Relaxed structures from a DFT study of CCOH adsorbed on Al/Cu-terminated η2-CuAl(001) (axes b < c < a)

They can include metastable forms and reference structures, such as a clean host or a free molecule. Learned potentials proposed many of the starting structures, and made any amorphous part.

A slab (Al60C2Cu55HO), relaxed in rev-vdW-DF2 with the first 80 atoms held:
119
Lattice="11.861 0 0 -5.7262 10.3872 0 0 0 27.5" pbc="T T F"
Al 3.222 1.439 6
Cu 5.719 1.651 6.026
Al -0.295 3.516 6
Cu 2.202 3.728 6.026
Al 8.048 5.594 6
Cu -1.315 5.806 6.026
Al 4.531 7.671 6
Cu 7.028 7.883 6.026
Al 1.013 9.749 6
Cu 3.511 9.961 6.026
Al 8.217 1.863 6.053
Al 4.699 3.94 6.053
Al 1.182 6.018 6.053
Al -2.335 8.095 6.053
Al 6.008 10.173 6.053
Cu 1.074 1.818 7.314
Cu 9.417 3.895 7.314
Cu 5.9 5.973 7.314
Cu 2.382 8.05 7.314
Cu -1.135 10.128 7.314
Cu 10.333 1.429 7.399
Cu 6.815 3.507 7.399
Cu 3.298 5.584 7.399
Cu -0.219 7.662 7.399
Cu -3.737 9.739 7.399
Al 5.745 1.694 8.638
Al 2.228 3.772 8.638
Al -1.29 5.849 8.638
Al 7.054 7.926 8.638
Al 3.536 10.004 8.638
Al 2.954 0.985 8.86
Al -0.563 3.063 8.86
Al 7.78 5.14 8.86
Al 4.263 7.217 8.86
Al 0.745 9.295 8.86
Al 0.163 0.276 9.083
Al 8.507 2.353 9.083
Al 4.989 4.431 9.083
Al 1.472 6.508 9.083
Al -2.046 8.586 9.083
Cu 7.436 0.541 10.321
Cu 3.919 2.618 10.321
Cu 0.401 4.696 10.321
Cu -3.116 6.773 10.321
Cu 5.227 8.851 10.321
Cu 4.834 0.152 10.406
Cu 1.317 2.229 10.406
Cu -2.201 4.307 10.406
Cu 6.143 6.384 10.406
Cu 2.625 8.462 10.406
Al 9.552 0.107 11.668
Cu 0.189 0.319 11.694
Al 2.686 0.531 11.72
Al 6.035 2.185 11.668
Cu 8.532 2.397 11.694
Al -0.832 2.608 11.72
Al 2.517 4.262 11.668
Cu 5.015 4.474 11.694
Al 7.512 4.686 11.72
Al -1 6.34 11.668
Cu 1.497 6.551 11.694
Al 3.995 6.763 11.72
Al -4.518 8.417 11.668
Cu -2.02 8.629 11.694
Al 0.477 8.841 11.72
Cu 7.404 0.486 12.982
Cu 3.886 2.564 12.982
Cu 0.369 4.641 12.982
Cu -3.148 6.718 12.982
Cu 5.195 8.796 12.982
Cu 4.802 0.097 13.067
Cu 1.284 2.175 13.067
Cu -2.233 4.252 13.067
Cu 6.111 6.33 13.067
Cu 2.593 8.407 13.067
Al 0.214 0.362 14.305
Al 8.557 2.44 14.305
Al 5.04 4.517 14.305
Al 1.523 6.595 14.305
Al -1.995 8.672 14.305
Al 5.771 1.762 14.507
Al 2.278 3.835 14.521
Al -1.251 5.925 14.518
Al 7.116 7.996 14.503
Al 3.529 10.003 14.589
Al 2.972 1.03 14.739
Al 7.804 5.184 14.731
Al 4.317 7.214 14.734
Al 0.718 9.336 14.729
Al -0.522 3.143 14.813
Cu 7.656 0.919 16.047
Cu 10.268 1.275 15.991
Cu 6.727 3.354 16.048
Cu 5.458 9.213 16.017
Cu 3.21 5.44 16.073
Cu -0.294 7.508 16.079
Cu -3.839 9.61 16.083
Cu 4.183 3.042 16.158
Cu 0.655 5.108 16.209
Cu -2.86 7.209 16.154
Al 5.408 5.132 17.116
Al -1.628 9.287 17.121
Cu 3.073 1.128 17.245
Cu 7.872 5.282 17.236
Al 1.906 7.228 17.156
Cu 0.843 9.45 17.247
Al 5.551 1.305 17.294
Al 8.766 3.024 17.328
Al 2.041 3.372 17.317
Al -1.55 5.433 17.276
Cu 4.355 7.379 17.253
Al 6.815 7.523 17.267
Al 0.614 0.944 17.353
Cu -0.396 3.218 17.409
Al 3.297 9.643 17.52
C 10.147 1.939 18.142
C 10.187 0.615 18.452
O 11.554 0.186 18.897
H 5.852 9.58 18.881

A slab (Al60C2Cu55HO), relaxed in rev-vdW-DF2 with the first 80 atoms held:
119
Lattice="11.861 0 0 -5.7262 10.3872 0 0 0 27.5" pbc="T T F"
Al 3.222 1.439 6
Cu 5.719 1.651 6.026
Al -0.295 3.516 6
Cu 2.202 3.728 6.026
Al 8.048 5.594 6
Cu -1.315 5.806 6.026
Al 4.531 7.671 6
Cu 7.028 7.883 6.026
Al 1.013 9.749 6
Cu 3.511 9.961 6.026
Al 8.217 1.863 6.053
Al 4.699 3.94 6.053
Al 1.182 6.018 6.053
Al -2.335 8.095 6.053
Al 6.008 10.173 6.053
Cu 1.074 1.818 7.314
Cu 9.417 3.895 7.314
Cu 5.9 5.973 7.314
Cu 2.382 8.05 7.314
Cu -1.135 10.128 7.314
Cu 10.333 1.429 7.399
Cu 6.815 3.507 7.399
Cu 3.298 5.584 7.399
Cu -0.219 7.662 7.399
Cu -3.737 9.739 7.399
Al 5.745 1.694 8.638
Al 2.228 3.772 8.638
Al -1.29 5.849 8.638
Al 7.054 7.926 8.638
Al 3.536 10.004 8.638
Al 2.954 0.985 8.86
Al -0.563 3.063 8.86
Al 7.78 5.14 8.86
Al 4.263 7.217 8.86
Al 0.745 9.295 8.86
Al 0.163 0.276 9.083
Al 8.507 2.353 9.083
Al 4.989 4.431 9.083
Al 1.472 6.508 9.083
Al -2.046 8.586 9.083
Cu 7.436 0.541 10.321
Cu 3.919 2.618 10.321
Cu 0.401 4.696 10.321
Cu -3.116 6.773 10.321
Cu 5.227 8.851 10.321
Cu 4.834 0.152 10.406
Cu 1.317 2.229 10.406
Cu -2.201 4.307 10.406
Cu 6.143 6.384 10.406
Cu 2.625 8.462 10.406
Al 9.552 0.107 11.668
Cu 0.189 0.319 11.694
Al 2.686 0.531 11.72
Al 6.035 2.185 11.668
Cu 8.532 2.397 11.694
Al -0.832 2.608 11.72
Al 2.517 4.262 11.668
Cu 5.015 4.474 11.694
Al 7.512 4.686 11.72
Al -1 6.34 11.668
Cu 1.497 6.551 11.694
Al 3.995 6.763 11.72
Al -4.518 8.417 11.668
Cu -2.02 8.629 11.694
Al 0.477 8.841 11.72
Cu 7.404 0.486 12.982
Cu 3.886 2.564 12.982
Cu 0.369 4.641 12.982
Cu -3.148 6.718 12.982
Cu 5.195 8.796 12.982
Cu 4.802 0.097 13.067
Cu 1.284 2.175 13.067
Cu -2.233 4.252 13.067
Cu 6.111 6.33 13.067
Cu 2.593 8.407 13.067
Al 0.214 0.362 14.305
Al 8.557 2.44 14.305
Al 5.04 4.517 14.305
Al 1.523 6.595 14.305
Al -1.995 8.672 14.305
Al 5.795 1.765 14.509
Al 2.268 3.84 14.542
Al -1.242 5.928 14.502
Al 7.071 7.957 14.576
Al 3.551 10.037 14.584
Al 2.996 1.042 14.74
Al -0.53 3.133 14.745
Al 7.839 5.151 14.734
Al 0.735 9.35 14.74
Al 4.292 7.262 14.806
Cu 10.279 1.315 15.978
Cu -3.825 9.635 15.998
Cu 6.723 3.355 16.05
Cu 3.205 5.451 16.105
Cu -0.313 7.517 16.057
Cu 5.451 9.265 16.079
Cu 7.696 0.954 16.189
Cu 4.158 3.047 16.185
Cu 0.647 5.111 16.177
Cu -2.856 7.202 16.157
Al 8.923 3.046 17.099
Al 5.421 5.143 17.125
Al -1.674 9.277 17.124
Cu 7.865 5.272 17.247
Al 1.835 7.2 17.176
Cu 3.012 1.109 17.258
Al 5.501 1.292 17.285
Cu -0.491 3.17 17.267
Al 1.952 3.318 17.29
Al -1.53 5.443 17.286
Cu 0.787 9.439 17.253
Cu 4.26 7.345 17.397
Al 6.954 7.508 17.447
Al 0.531 0.859 17.479
Al 3.227 9.602 17.473
C 5.553 8.591 18.242
C 5.552 9.917 18.533
H 9.88 0.988 18.923
O 4.16 10.386 18.96

A slab (Al60C2Cu55HO), relaxed in rev-vdW-DF2 with the first 80 atoms held:
119
Lattice="11.861 0 0 -5.7262 10.3872 0 0 0 27.5" pbc="T T F"
Al 3.222 1.439 6
Cu 5.719 1.651 6.026
Al -0.295 3.516 6
Cu 2.202 3.728 6.026
Al 8.048 5.594 6
Cu -1.315 5.806 6.026
Al 4.531 7.671 6
Cu 7.028 7.883 6.026
Al 1.013 9.749 6
Cu 3.511 9.961 6.026
Al 8.217 1.863 6.053
Al 4.699 3.94 6.053
Al 1.182 6.018 6.053
Al -2.335 8.095 6.053
Al 6.008 10.173 6.053
Cu 1.074 1.818 7.314
Cu 9.417 3.895 7.314
Cu 5.9 5.973 7.314
Cu 2.382 8.05 7.314
Cu -1.135 10.128 7.314
Cu 10.333 1.429 7.399
Cu 6.815 3.507 7.399
Cu 3.298 5.584 7.399
Cu -0.219 7.662 7.399
Cu -3.737 9.739 7.399
Al 5.745 1.694 8.638
Al 2.228 3.772 8.638
Al -1.29 5.849 8.638
Al 7.054 7.926 8.638
Al 3.536 10.004 8.638
Al 2.954 0.985 8.86
Al -0.563 3.063 8.86
Al 7.78 5.14 8.86
Al 4.263 7.217 8.86
Al 0.745 9.295 8.86
Al 0.163 0.276 9.083
Al 8.507 2.353 9.083
Al 4.989 4.431 9.083
Al 1.472 6.508 9.083
Al -2.046 8.586 9.083
Cu 7.436 0.541 10.321
Cu 3.919 2.618 10.321
Cu 0.401 4.696 10.321
Cu -3.116 6.773 10.321
Cu 5.227 8.851 10.321
Cu 4.834 0.152 10.406
Cu 1.317 2.229 10.406
Cu -2.201 4.307 10.406
Cu 6.143 6.384 10.406
Cu 2.625 8.462 10.406
Al 9.552 0.107 11.668
Cu 0.189 0.319 11.694
Al 2.686 0.531 11.72
Al 6.035 2.185 11.668
Cu 8.532 2.397 11.694
Al -0.832 2.608 11.72
Al 2.517 4.262 11.668
Cu 5.015 4.474 11.694
Al 7.512 4.686 11.72
Al -1 6.34 11.668
Cu 1.497 6.551 11.694
Al 3.995 6.763 11.72
Al -4.518 8.417 11.668
Cu -2.02 8.629 11.694
Al 0.477 8.841 11.72
Cu 7.404 0.486 12.982
Cu 3.886 2.564 12.982
Cu 0.369 4.641 12.982
Cu -3.148 6.718 12.982
Cu 5.195 8.796 12.982
Cu 4.802 0.097 13.067
Cu 1.284 2.175 13.067
Cu -2.233 4.252 13.067
Cu 6.111 6.33 13.067
Cu 2.593 8.407 13.067
Al 0.214 0.362 14.305
Al 8.557 2.44 14.305
Al 5.04 4.517 14.305
Al 1.523 6.595 14.305
Al -1.995 8.672 14.305
Al 2.266 3.853 14.521
Al -1.244 5.91 14.538
Al 7.085 7.996 14.537
Al 3.589 10.077 14.521
Al 5.732 1.672 14.588
Al 2.928 1.035 14.73
Al -0.537 3.099 14.75
Al 4.281 7.258 14.749
Al 0.802 9.296 14.73
Al 7.843 5.246 14.835
Cu 6.731 3.365 15.887
Cu 7.654 0.929 16.072
Cu 10.2 1.307 16.126
Cu 4.153 2.997 16.071
Cu 3.255 5.409 16.126
Cu -0.299 7.527 16.073
Cu -3.817 9.604 16.072
Cu 0.679 5.124 16.172
Cu -2.86 7.207 16.228
Cu 5.468 9.3 16.172
Al 0.576 1.005 17.117
Al 1.911 7.222 17.118
Cu 3.056 1.148 17.247
Al 8.843 3.13 17.168
Al 5.507 5.1 17.168
Al -1.603 9.335 17.151
Cu 0.839 9.463 17.248
Cu -0.516 3.23 17.258
Al 2.01 3.373 17.302
Al -1.449 5.503 17.345
Cu 4.386 7.34 17.258
Al 6.827 7.62 17.345
Al 3.293 9.621 17.302
Al 5.555 1.373 17.559
Cu 7.978 5.474 17.65
C 6.978 3.781 17.95
C 6.395 2.794 18.744
O 6.418 2.834 20.087
H 6.899 3.649 20.367

A slab (Al60C2Cu55HO), relaxed in rev-vdW-DF2 with the first 80 atoms held:
119
Lattice="11.861 0 0 -5.7262 10.3872 0 0 0 27.5" pbc="T T F"
Al 3.222 1.439 6
Cu 5.719 1.651 6.026
Al -0.295 3.516 6
Cu 2.202 3.728 6.026
Al 8.048 5.594 6
Cu -1.315 5.806 6.026
Al 4.531 7.671 6
Cu 7.028 7.883 6.026
Al 1.013 9.749 6
Cu 3.511 9.961 6.026
Al 8.217 1.863 6.053
Al 4.699 3.94 6.053
Al 1.182 6.018 6.053
Al -2.335 8.095 6.053
Al 6.008 10.173 6.053
Cu 1.074 1.818 7.314
Cu 9.417 3.895 7.314
Cu 5.9 5.973 7.314
Cu 2.382 8.05 7.314
Cu -1.135 10.128 7.314
Cu 10.333 1.429 7.399
Cu 6.815 3.507 7.399
Cu 3.298 5.584 7.399
Cu -0.219 7.662 7.399
Cu -3.737 9.739 7.399
Al 5.745 1.694 8.638
Al 2.228 3.772 8.638
Al -1.29 5.849 8.638
Al 7.054 7.926 8.638
Al 3.536 10.004 8.638
Al 2.954 0.985 8.86
Al -0.563 3.063 8.86
Al 7.78 5.14 8.86
Al 4.263 7.217 8.86
Al 0.745 9.295 8.86
Al 0.163 0.276 9.083
Al 8.507 2.353 9.083
Al 4.989 4.431 9.083
Al 1.472 6.508 9.083
Al -2.046 8.586 9.083
Cu 7.436 0.541 10.321
Cu 3.919 2.618 10.321
Cu 0.401 4.696 10.321
Cu -3.116 6.773 10.321
Cu 5.227 8.851 10.321
Cu 4.834 0.152 10.406
Cu 1.317 2.229 10.406
Cu -2.201 4.307 10.406
Cu 6.143 6.384 10.406
Cu 2.625 8.462 10.406
Al 9.552 0.107 11.668
Cu 0.189 0.319 11.694
Al 2.686 0.531 11.72
Al 6.035 2.185 11.668
Cu 8.532 2.397 11.694
Al -0.832 2.608 11.72
Al 2.517 4.262 11.668
Cu 5.015 4.474 11.694
Al 7.512 4.686 11.72
Al -1 6.34 11.668
Cu 1.497 6.551 11.694
Al 3.995 6.763 11.72
Al -4.518 8.417 11.668
Cu -2.02 8.629 11.694
Al 0.477 8.841 11.72
Cu 7.404 0.486 12.982
Cu 3.886 2.564 12.982
Cu 0.369 4.641 12.982
Cu -3.148 6.718 12.982
Cu 5.195 8.796 12.982
Cu 4.802 0.097 13.067
Cu 1.284 2.175 13.067
Cu -2.233 4.252 13.067
Cu 6.111 6.33 13.067
Cu 2.593 8.407 13.067
Al 0.214 0.362 14.305
Al 8.557 2.44 14.305
Al 5.04 4.517 14.305
Al 1.523 6.595 14.305
Al -1.995 8.672 14.305
Al 2.281 3.859 14.507
Al -1.25 5.917 14.534
Al 7.097 8.006 14.51
Al 5.764 1.707 14.617
Al 3.544 10.022 14.608
Al 2.94 1.053 14.747
Al -0.518 3.118 14.73
Al 7.805 5.195 14.744
Al 4.327 7.243 14.752
Al 0.767 9.327 14.754
Cu 10.254 1.331 15.999
Cu 7.69 0.938 16.115
Cu 6.777 3.36 16.062
Cu 3.224 5.453 16.067
Cu -0.302 7.517 16.072
Cu -3.83 9.602 16.052
Cu 4.188 3.063 16.184
Cu 0.67 5.136 16.17
Cu -2.86 7.206 16.169
Cu 5.478 9.297 16.185
Al 0.566 0.988 17.118
Al 5.423 5.131 17.119
Al 1.925 7.239 17.133
Al -1.644 9.317 17.119
Cu -0.463 3.215 17.229
Cu 3.038 1.133 17.265
Al 2.005 3.379 17.285
Cu 7.874 5.286 17.251
Al -1.529 5.431 17.288
Cu 4.368 7.374 17.279
Al 6.827 7.543 17.288
Cu 0.802 9.369 17.273
Al 8.909 3.014 17.36
Al 5.429 1.449 17.58
Al 3.433 9.634 17.571
C 7.001 0.597 18.307
C 8.305 0.689 18.638
O 8.772 2.051 19.082
H 9.683 1.955 19.437

A slab (Al60C2Cu55HO), relaxed in rev-vdW-DF2 with the first 80 atoms held:
119
Lattice="11.861 0 0 -5.7262 10.3872 0 0 0 27.5" pbc="T T F"
Al 3.222 1.439 6
Cu 5.719 1.651 6.026
Al -0.295 3.516 6
Cu 2.202 3.728 6.026
Al 8.048 5.594 6
Cu -1.315 5.806 6.026
Al 4.531 7.671 6
Cu 7.028 7.883 6.026
Al 1.013 9.749 6
Cu 3.511 9.961 6.026
Al 8.217 1.863 6.053
Al 4.699 3.94 6.053
Al 1.182 6.018 6.053
Al -2.335 8.095 6.053
Al 6.008 10.173 6.053
Cu 1.074 1.818 7.314
Cu 9.417 3.895 7.314
Cu 5.9 5.973 7.314
Cu 2.382 8.05 7.314
Cu -1.135 10.128 7.314
Cu 10.333 1.429 7.399
Cu 6.815 3.507 7.399
Cu 3.298 5.584 7.399
Cu -0.219 7.662 7.399
Cu -3.737 9.739 7.399
Al 5.745 1.694 8.638
Al 2.228 3.772 8.638
Al -1.29 5.849 8.638
Al 7.054 7.926 8.638
Al 3.536 10.004 8.638
Al 2.954 0.985 8.86
Al -0.563 3.063 8.86
Al 7.78 5.14 8.86
Al 4.263 7.217 8.86
Al 0.745 9.295 8.86
Al 0.163 0.276 9.083
Al 8.507 2.353 9.083
Al 4.989 4.431 9.083
Al 1.472 6.508 9.083
Al -2.046 8.586 9.083
Cu 7.436 0.541 10.321
Cu 3.919 2.618 10.321
Cu 0.401 4.696 10.321
Cu -3.116 6.773 10.321
Cu 5.227 8.851 10.321
Cu 4.834 0.152 10.406
Cu 1.317 2.229 10.406
Cu -2.201 4.307 10.406
Cu 6.143 6.384 10.406
Cu 2.625 8.462 10.406
Al 9.552 0.107 11.668
Cu 0.189 0.319 11.694
Al 2.686 0.531 11.72
Al 6.035 2.185 11.668
Cu 8.532 2.397 11.694
Al -0.832 2.608 11.72
Al 2.517 4.262 11.668
Cu 5.015 4.474 11.694
Al 7.512 4.686 11.72
Al -1 6.34 11.668
Cu 1.497 6.551 11.694
Al 3.995 6.763 11.72
Al -4.518 8.417 11.668
Cu -2.02 8.629 11.694
Al 0.477 8.841 11.72
Cu 7.404 0.486 12.982
Cu 3.886 2.564 12.982
Cu 0.369 4.641 12.982
Cu -3.148 6.718 12.982
Cu 5.195 8.796 12.982
Cu 4.802 0.097 13.067
Cu 1.284 2.175 13.067
Cu -2.233 4.252 13.067
Cu 6.111 6.33 13.067
Cu 2.593 8.407 13.067
Al 0.214 0.362 14.305
Al 8.557 2.44 14.305
Al 5.04 4.517 14.305
Al 1.523 6.595 14.305
Al -1.995 8.672 14.305
Al 2.232 3.857 14.488
Al -1.242 5.92 14.527
Al 7.094 8.005 14.511
Al 3.586 10.065 14.515
Al 5.773 1.671 14.606
Al 2.921 0.999 14.701
Al -0.544 3.108 14.727
Al 4.298 7.254 14.741
Al 7.809 5.23 14.824
Al 0.818 9.305 14.758
Cu 4.088 2.959 15.906
Cu 6.753 3.374 16.024
Cu 3.213 5.423 16.046
Cu 7.692 0.967 16.128
Cu 10.284 1.259 16.055
Cu 0.684 5.139 16.144
Cu -0.308 7.542 16.085
Cu -3.812 9.569 16.075
Cu -2.858 7.18 16.213
Cu 5.493 9.24 16.174
Al 0.599 0.966 17.123
Al 1.882 7.237 17.112
Cu 3.039 1.135 17.21
Al 9.065 2.992 17.23
Cu -0.384 3.21 17.212
Al -1.611 9.338 17.152
Al 2.07 3.396 17.287
Al -1.445 5.445 17.305
Cu 4.334 7.317 17.263
Al 6.768 7.404 17.252
Cu 0.824 9.529 17.284
Al 3.31 9.605 17.285
Al 5.177 4.971 17.416
Cu 7.968 5.275 17.423
Al 5.47 1.478 17.556
C 5.972 3.321 18.237
C 7.244 3.779 18.462
O 8.254 2.777 18.973
H 7.791 1.912 19.116
